NaMoSi2O6 in C2/c was studied in hybrid DFT (HSE06), where its calculated least direct gap equals 3.91 eV.